Relaxed structures from a DFT study of MoOCl4 adsorbed on bare Ge(100), with buckled dimers (p(2×2))

They can include metastable forms and reference structures, such as a clean host or a free molecule. Learned potentials proposed many of the starting structures, and made any amorphous part.

A slab (Cl4Ge56H16MoO), relaxed in r2SCAN+rVV10 with the first 32 atoms held:
78
Lattice="11.3135 0 0 0 11.3135 0 0 0 31" pbc="T T F"
H 3.683 0.842 5.007
H 9.322 0.855 5
H 4.815 1.974 5.007
H 10.459 1.992 5
H 0.855 3.665 5
H 6.498 3.683 5.007
H 1.992 4.802 5
H 7.63 4.815 5.007
H 3.665 6.511 5
H 9.34 6.498 5.007
H 4.802 7.649 5
H 10.472 7.63 5.007
H 0.842 9.34 5.007
H 6.511 9.322 5
H 1.974 10.472 5.007
H 7.649 10.459 5
Ge 2.828 0 5.938
Ge 8.485 0 5.938
Ge 0 2.828 5.938
Ge 5.657 2.828 5.938
Ge 2.828 5.657 5.938
Ge 8.485 5.657 5.938
Ge 0 8.485 5.938
Ge 5.657 8.485 5.938
Ge 1.414 1.414 7.353
Ge 7.071 1.414 7.353
Ge 4.243 4.243 7.353
Ge 9.899 4.243 7.353
Ge 1.414 7.071 7.353
Ge 7.071 7.071 7.353
Ge 4.243 9.899 7.353
Ge 9.899 9.899 7.353
Ge 11.291 0.027 8.755
Ge 8.505 2.818 8.761
Ge 2.789 2.852 8.755
Ge 0.038 5.625 8.767
Ge 5.628 5.691 8.76
Ge 2.861 8.456 8.77
Ge 8.481 8.496 8.758
Ge 5.662 11.29 8.757
Ge 4.229 1.423 10.084
Ge 7.069 4.266 10.081
Ge 9.902 7.041 10.106
Ge 1.425 9.913 10.086
Ge 9.93 1.446 10.243
Ge 7.048 9.865 10.215
Ge 1.432 4.245 10.273
Ge 4.226 7.052 10.284
Ge 5.582 2.909 11.419
Ge 2.775 0.043 11.501
Ge 8.465 5.665 11.495
Ge 0.025 8.496 11.467
Ge 8.453 0.01 11.592
Ge 0.002 2.862 11.745
Ge 5.7 8.43 11.72
Ge 2.88 5.594 11.779
Ge 6.98 1.515 12.83
Ge 9.871 9.831 12.926
Ge 9.886 4.407 13.042
Ge 4.238 9.977 12.994
Ge 1.624 1.552 13.11
Ge 1.218 6.937 13.065
Ge 7.041 6.86 13.111
Ge 4.369 4.135 13.156
Ge 2.186 9.014 13.862
Ge 7.858 3.433 14.044
Ge 0.466 10.875 14.021
Ge 5.049 0.732 14.107
Ge 9.095 7.817 14.107
Ge 10.863 6.036 14.72
Ge 3.28 2.496 14.776
Ge 6.058 5.182 14.759
Cl 9.107 2.009 15.668
Cl 6.222 11.064 15.994
Cl 8.399 8.706 16.249
Cl 11.074 10.755 16.3
Mo 8.613 11.15 16.55
O 8.535 0.131 18.156

A slab (Cl4Ge56H16MoO), relaxed in r2SCAN+rVV10 with the first 32 atoms held:
78
Lattice="11.3135 0 0 0 11.3135 0 0 0 31" pbc="T T F"
H 3.683 0.842 5.007
H 9.322 0.855 5
H 4.815 1.974 5.007
H 10.459 1.992 5
H 0.855 3.665 5
H 6.498 3.683 5.007
H 1.992 4.802 5
H 7.63 4.815 5.007
H 3.665 6.511 5
H 9.34 6.498 5.007
H 4.802 7.649 5
H 10.472 7.63 5.007
H 0.842 9.34 5.007
H 6.511 9.322 5
H 1.974 10.472 5.007
H 7.649 10.459 5
Ge 2.828 0 5.938
Ge 8.485 0 5.938
Ge 0 2.828 5.938
Ge 5.657 2.828 5.938
Ge 2.828 5.657 5.938
Ge 8.485 5.657 5.938
Ge 0 8.485 5.938
Ge 5.657 8.485 5.938
Ge 1.414 1.414 7.353
Ge 7.071 1.414 7.353
Ge 4.243 4.243 7.353
Ge 9.899 4.243 7.353
Ge 1.414 7.071 7.353
Ge 7.071 7.071 7.353
Ge 4.243 9.899 7.353
Ge 9.899 9.899 7.353
Ge 11.308 0.017 8.757
Ge 8.518 2.796 8.757
Ge 2.787 2.87 8.762
Ge 0.001 5.657 8.77
Ge 5.641 5.661 8.76
Ge 2.863 8.45 8.757
Ge 8.45 8.521 8.766
Ge 5.676 11.292 8.752
Ge 4.229 1.416 10.064
Ge 7.098 4.239 10.095
Ge 9.871 7.092 10.116
Ge 1.411 9.866 10.087
Ge 9.928 1.419 10.24
Ge 4.244 7.043 10.246
Ge 1.396 4.266 10.264
Ge 7.057 9.914 10.26
Ge 5.648 2.808 11.448
Ge 2.837 11.305 11.447
Ge 8.492 5.634 11.507
Ge 0.022 8.469 11.498
Ge 8.527 0.001 11.683
Ge 11.273 2.884 11.72
Ge 2.784 5.696 11.732
Ge 5.662 8.444 11.692
Ge 1.425 1.355 12.99
Ge 7.192 1.603 13.003
Ge 4.332 4.237 12.999
Ge 9.845 9.742 13.05
Ge 4.068 9.791 13.006
Ge 9.766 4.284 13.117
Ge 7.243 7.138 13.067
Ge 1.394 7.224 13.116
Ge 5.227 0.445 13.783
Ge 6.462 4.992 13.894
Ge 0.677 10.532 13.856
Ge 3.484 2.18 14.034
Ge 10.639 6.359 14.156
Ge 8.103 3.245 14.705
Ge 8.866 8.131 14.707
Ge 2.41 8.896 14.702
O 0.559 3.237 15.115
Cl 3.08 5.596 15.748
Cl 3.185 2.274 16.325
Mo 1.433 4.044 16.291
Cl 11.087 5.837 16.413
Cl 1.039 3.57 18.501

A slab (Cl4Ge56H16MoO), relaxed in r2SCAN+rVV10 with the first 32 atoms held:
78
Lattice="11.3135 0 0 0 11.3135 0 0 0 31" pbc="T T F"
H 3.683 0.842 5.007
H 9.322 0.855 5
H 4.815 1.974 5.007
H 10.459 1.992 5
H 0.855 3.665 5
H 6.498 3.683 5.007
H 1.992 4.802 5
H 7.63 4.815 5.007
H 3.665 6.511 5
H 9.34 6.498 5.007
H 4.802 7.649 5
H 10.472 7.63 5.007
H 0.842 9.34 5.007
H 6.511 9.322 5
H 1.974 10.472 5.007
H 7.649 10.459 5
Ge 2.828 0 5.938
Ge 8.485 0 5.938
Ge 0 2.828 5.938
Ge 5.657 2.828 5.938
Ge 2.828 5.657 5.938
Ge 8.485 5.657 5.938
Ge 0 8.485 5.938
Ge 5.657 8.485 5.938
Ge 1.414 1.414 7.353
Ge 7.071 1.414 7.353
Ge 4.243 4.243 7.353
Ge 9.899 4.243 7.353
Ge 1.414 7.071 7.353
Ge 7.071 7.071 7.353
Ge 4.243 9.899 7.353
Ge 9.899 9.899 7.353
Ge 5.665 0.005 8.763
Ge 11.3 0.003 8.761
Ge 8.522 2.79 8.763
Ge 2.808 2.861 8.763
Ge 0.011 5.638 8.755
Ge 5.64 5.672 8.756
Ge 2.868 8.443 8.763
Ge 8.438 8.534 8.755
Ge 4.237 1.436 10.123
Ge 7.075 4.229 10.079
Ge 9.885 7.097 10.061
Ge 1.434 9.882 10.086
Ge 1.409 4.253 10.241
Ge 9.903 1.384 10.258
Ge 4.261 7.048 10.265
Ge 7.052 9.938 10.25
Ge 8.474 5.67 11.438
Ge 5.688 2.859 11.521
Ge 11.301 8.475 11.466
Ge 2.832 11.292 11.481
Ge 0.064 2.763 11.677
Ge 2.819 5.644 11.72
Ge 5.641 8.521 11.693
Ge 8.497 11.298 11.738
Ge 9.941 4.317 12.931
Ge 7.242 7.19 13.012
Ge 4.052 9.845 13.038
Ge 1.589 1.413 13.089
Ge 6.992 1.434 13.064
Ge 4.143 4.05 13.089
Ge 1.471 7.235 13.061
Ge 9.888 9.739 13.059
Ge 6.173 5.176 13.789
Ge 10.645 6.444 13.875
Ge 0.702 10.598 13.863
Ge 4.967 0.525 14.101
Ge 8.011 3.547 14.161
Ge 8.897 8.096 14.707
Ge 2.408 8.904 14.692
Ge 3.255 2.358 14.772
Cl 9.405 0.852 15.38
O 5.924 2.827 15.945
Mo 7.383 2.002 16.113
Cl 6.078 11.149 16.052
Cl 8.633 4.149 16.5
Cl 7.748 1.679 18.343

A slab (Cl4Ge56H16MoO), relaxed in r2SCAN+rVV10 with the first 32 atoms held:
78
Lattice="11.3135 0 0 0 11.3135 0 0 0 31" pbc="T T F"
H 3.683 0.842 5.007
H 9.322 0.855 5
H 4.815 1.974 5.007
H 10.459 1.992 5
H 0.855 3.665 5
H 6.498 3.683 5.007
H 1.992 4.802 5
H 7.63 4.815 5.007
H 3.665 6.511 5
H 9.34 6.498 5.007
H 4.802 7.649 5
H 10.472 7.63 5.007
H 0.842 9.34 5.007
H 6.511 9.322 5
H 1.974 10.472 5.007
H 7.649 10.459 5
Ge 2.828 0 5.938
Ge 8.485 0 5.938
Ge 0 2.828 5.938
Ge 5.657 2.828 5.938
Ge 2.828 5.657 5.938
Ge 8.485 5.657 5.938
Ge 0 8.485 5.938
Ge 5.657 8.485 5.938
Ge 1.414 1.414 7.353
Ge 7.071 1.414 7.353
Ge 4.243 4.243 7.353
Ge 9.899 4.243 7.353
Ge 1.414 7.071 7.353
Ge 7.071 7.071 7.353
Ge 4.243 9.899 7.353
Ge 9.899 9.899 7.353
Ge 5.653 0.01 8.773
Ge 11.301 0.013 8.762
Ge 8.522 2.78 8.758
Ge 2.792 2.868 8.781
Ge 0.038 5.634 8.755
Ge 5.64 5.664 8.764
Ge 2.859 8.448 8.762
Ge 8.451 8.52 8.765
Ge 4.23 1.457 10.139
Ge 7.074 4.203 10.068
Ge 9.917 7.08 10.053
Ge 1.429 9.892 10.086
Ge 7.051 9.928 10.244
Ge 9.926 1.403 10.262
Ge 1.411 4.261 10.291
Ge 4.234 7.043 10.257
Ge 8.546 5.598 11.368
Ge 5.648 2.875 11.542
Ge 0.013 8.477 11.457
Ge 2.825 11.3 11.498
Ge 8.455 0.029 11.729
Ge 5.627 8.507 11.693
Ge 11.303 2.832 11.76
Ge 2.83 5.67 11.798
Ge 7.185 6.982 12.802
Ge 9.711 4.231 13.043
Ge 9.901 9.794 13.004
Ge 1.568 1.442 13.086
Ge 7.123 1.607 13.106
Ge 1.391 7.249 13.074
Ge 4.085 9.859 13.094
Ge 4.263 4.146 13.159
Ge 4.967 0.708 13.866
Ge 0.737 10.582 13.933
Ge 6.407 5.07 14.13
Ge 10.762 6.165 14.187
Ge 8.933 7.89 14.279
Ge 3.28 2.382 14.719
Ge 2.413 8.876 14.742
Ge 8.121 3.258 14.774
O 6.385 9.514 15.756
Cl 6.374 6.366 16.172
Cl 11.248 5.648 16.256
Mo 7.62 8.589 16.378
Cl 9.275 10.149 16.69
Cl 7.629 7.993 18.583

A slab (Cl4Ge56H16MoO, net moment 2 μB), relaxed in r2SCAN+rVV10 with the first 32 atoms held:
78
Lattice="11.3135 0 0 0 11.3135 0 0 0 31" pbc="T T F"
H 3.683 0.842 5.007
H 9.322 0.855 5
H 4.815 1.974 5.007
H 10.459 1.992 5
H 0.855 3.665 5
H 6.498 3.683 5.007
H 1.992 4.802 5
H 7.63 4.815 5.007
H 3.665 6.511 5
H 9.34 6.498 5.007
H 4.802 7.649 5
H 10.472 7.63 5.007
H 0.842 9.34 5.007
H 6.511 9.322 5
H 1.974 10.472 5.007
H 7.649 10.459 5
Ge 2.828 0 5.938
Ge 8.485 0 5.938
Ge 0 2.828 5.938
Ge 5.657 2.828 5.938
Ge 2.828 5.657 5.938
Ge 8.485 5.657 5.938
Ge 0 8.485 5.938
Ge 5.657 8.485 5.938
Ge 1.414 1.414 7.353
Ge 7.071 1.414 7.353
Ge 4.243 4.243 7.353
Ge 9.899 4.243 7.353
Ge 1.414 7.071 7.353
Ge 7.071 7.071 7.353
Ge 4.243 9.899 7.353
Ge 9.899 9.899 7.353
Ge 11.303 0.015 8.755
Ge 8.518 2.797 8.758
Ge 2.795 2.863 8.761
Ge 0.006 5.653 8.767
Ge 5.641 5.667 8.759
Ge 2.863 8.448 8.76
Ge 8.445 8.524 8.764
Ge 5.678 11.292 8.756
Ge 4.237 1.419 10.075
Ge 7.087 4.236 10.09
Ge 9.877 7.095 10.102
Ge 1.418 9.88 10.084
Ge 9.92 1.407 10.243
Ge 1.402 4.259 10.257
Ge 4.25 7.047 10.255
Ge 7.056 9.911 10.27
Ge 2.867 11.277 11.448
Ge 5.683 2.792 11.457
Ge 8.497 5.637 11.485
Ge 0.027 8.469 11.486
Ge 8.512 0.007 11.702
Ge 11.291 2.86 11.707
Ge 2.798 5.674 11.729
Ge 5.651 8.456 11.712
Ge 1.459 1.343 12.994
Ge 7.128 1.559 13.029
Ge 4.327 4.198 13.017
Ge 9.852 9.738 13.045
Ge 4.101 9.849 13.034
Ge 9.761 4.252 13.091
Ge 7.24 7.119 13.057
Ge 1.409 7.218 13.098
Ge 6.481 4.954 13.873
Ge 0.697 10.512 13.851
Ge 3.559 2.091 14.031
Ge 10.625 6.352 14.081
Ge 5.323 0.342 14.179
Ge 8.106 3.209 14.672
Ge 8.872 8.114 14.691
Ge 2.434 8.892 14.671
O 0.616 3.35 15.011
Cl 3.001 5.592 15.993
Mo 1.344 4.044 16.344
Cl 3.093 2.325 16.378
Cl 11.042 5.836 16.443
Cl 0.661 3.325 18.387

A slab (Cl4Ge56H16MoO, net moment 1 μB), relaxed in r2SCAN+rVV10 with the first 32 atoms held:
78
Lattice="11.3135 0 0 0 11.3135 0 0 0 31" pbc="T T F"
H 3.683 0.842 5.007
H 9.322 0.855 5
H 4.815 1.974 5.007
H 10.459 1.992 5
H 0.855 3.665 5
H 6.498 3.683 5.007
H 1.992 4.802 5
H 7.63 4.815 5.007
H 3.665 6.511 5
H 9.34 6.498 5.007
H 4.802 7.649 5
H 10.472 7.63 5.007
H 0.842 9.34 5.007
H 6.511 9.322 5
H 1.974 10.472 5.007
H 7.649 10.459 5
Ge 2.828 0 5.938
Ge 8.485 0 5.938
Ge 0 2.828 5.938
Ge 5.657 2.828 5.938
Ge 2.828 5.657 5.938
Ge 8.485 5.657 5.938
Ge 0 8.485 5.938
Ge 5.657 8.485 5.938
Ge 1.414 1.414 7.353
Ge 7.071 1.414 7.353
Ge 4.243 4.243 7.353
Ge 9.899 4.243 7.353
Ge 1.414 7.071 7.353
Ge 7.071 7.071 7.353
Ge 4.243 9.899 7.353
Ge 9.899 9.899 7.353
Ge 5.655 0.009 8.778
Ge 11.303 0.012 8.764
Ge 8.523 2.78 8.762
Ge 2.793 2.868 8.78
Ge 0.035 5.636 8.759
Ge 5.64 5.663 8.765
Ge 2.857 8.448 8.769
Ge 8.451 8.52 8.767
Ge 4.226 1.454 10.136
Ge 7.071 4.2 10.068
Ge 9.91 7.076 10.058
Ge 1.42 9.884 10.091
Ge 7.053 9.928 10.249
Ge 9.926 1.402 10.262
Ge 1.412 4.264 10.287
Ge 4.237 7.043 10.259
Ge 8.536 5.596 11.375
Ge 5.639 2.874 11.541
Ge 0.006 8.47 11.466
Ge 2.823 11.298 11.496
Ge 8.466 0.024 11.741
Ge 5.637 8.497 11.705
Ge 11.308 2.834 11.767
Ge 2.831 5.666 11.808
Ge 7.201 6.987 12.829
Ge 9.71 4.231 13.036
Ge 9.911 9.793 13.025
Ge 1.583 1.455 13.092
Ge 7.129 1.615 13.093
Ge 1.392 7.249 13.071
Ge 4.083 9.855 13.083
Ge 4.27 4.148 13.166
Ge 4.954 0.722 13.868
Ge 0.747 10.599 13.922
Ge 6.397 5.079 14.15
Ge 10.743 6.183 14.207
Ge 8.922 7.922 14.317
Ge 3.279 2.398 14.734
Ge 8.113 3.265 14.786
Ge 2.412 8.885 14.752
O 6.149 9.412 15.638
Cl 6.289 6.285 16.208
Cl 11.267 5.626 16.252
Mo 7.423 8.596 16.339
Cl 8.963 10.305 16.596
Cl 7.47 8.106 18.574

A slab (Ge56H16), relaxed in r2SCAN+rVV10 with the first 32 atoms held:
72
Lattice="11.3135 0 0 0 11.3135 0 0 0 27" pbc="T T F"
H 3.683 0.842 5.007
H 9.322 0.855 5
H 4.815 1.974 5.007
H 10.459 1.992 5
H 0.855 3.665 5
H 6.498 3.683 5.007
H 1.992 4.802 5
H 7.63 4.815 5.007
H 3.665 6.511 5
H 9.34 6.498 5.007
H 4.802 7.649 5
H 10.472 7.63 5.007
H 0.842 9.34 5.007
H 6.511 9.322 5
H 1.974 10.472 5.007
H 7.649 10.459 5
Ge 2.828 0 5.938
Ge 8.485 0 5.938
Ge 0 2.828 5.938
Ge 5.657 2.828 5.938
Ge 2.828 5.657 5.938
Ge 8.485 5.657 5.938
Ge 0 8.485 5.938
Ge 5.657 8.485 5.938
Ge 1.414 1.414 7.353
Ge 7.071 1.414 7.353
Ge 4.243 4.243 7.353
Ge 9.899 4.243 7.353
Ge 1.414 7.071 7.353
Ge 7.071 7.071 7.353
Ge 4.243 9.899 7.353
Ge 9.899 9.899 7.353
Ge 11.283 0.033 8.761
Ge 8.508 2.812 8.758
Ge 2.807 2.85 8.763
Ge 0.042 5.615 8.763
Ge 5.624 5.688 8.761
Ge 2.845 8.462 8.758
Ge 8.476 8.495 8.764
Ge 5.683 11.287 8.757
Ge 4.251 1.408 10.088
Ge 7.065 4.25 10.08
Ge 9.923 7.051 10.09
Ge 1.409 9.907 10.079
Ge 7.076 9.894 10.245
Ge 9.905 1.443 10.262
Ge 1.425 4.231 10.281
Ge 4.213 7.065 10.263
Ge 2.77 0.053 11.464
Ge 5.606 2.888 11.465
Ge 8.476 5.665 11.472
Ge 11.309 8.498 11.473
Ge 5.664 8.473 11.688
Ge 8.498 11.305 11.688
Ge 0.018 2.813 11.756
Ge 2.843 5.638 11.755
Ge 7.031 1.478 13.033
Ge 4.176 9.938 13.031
Ge 1.482 1.333 13.114
Ge 4.323 4.173 13.114
Ge 9.94 4.409 13.061
Ge 7.025 6.926 13.066
Ge 1.247 7.028 13.062
Ge 10.044 9.943 13.066
Ge 4.817 0.838 13.842
Ge 9.164 7.804 13.84
Ge 7.763 3.651 13.853
Ge 2.006 9.204 13.855
Ge 3.162 2.493 14.609
Ge 6.012 5.251 14.658
Ge 10.853 6.116 14.672
Ge 0.406 10.956 14.66
